DFT results

Re substitutional at the Se site of freestanding single-layer 2H-WSe2 by r2SCAN+rVV10+SOC (remark: such values missed their lab check) -> E(+/0) - E_VBM -0.20 eV, E_CBM - E(+/0) 1.61 eV, (+1/0) charge transition level relative to the vacuum level -5.29 eV, E(0/-) - E_VBM 1.20 eV, E_CBM - E(0/-) 0.22 eV, (0/-1) charge transition level relative to the vacuum level -3.89 eV
3C-silicon carbide [F-43m, #216], Cu substituting for C (CuC) by G0W0@r2SCAN + r2SCAN relaxation energies (remark: less sure for a partly filled d or f shell; a lower state may be missing; not converged with the cell's size; not checked against measurements) -> E(2+/+) - E_VBM 1.47 eV
HfZrO4 (HZO) [Cmmm, #65], S substituting for O (SO), on the 4j site with 2 Hf + 1 Zr neighbours at a mean 2.10 Å by DD-RSH-CAM (remark: an unsure finite-size correction) -> E(6+/4+) - E_VBM 2.69 eV, E_CBM - E(6+/4+) 3.76 eV
alpha-aluminum oxide [R-3c, #167], Br substituting for O (BrO) by DD-RSH-CAM (remark: a lower state may be missing; the host's gap may be too wide; this method missed its lab check) -> E(+/-) - E_VBM 8.90 eV, E_CBM - E(+/-) 1.08 eV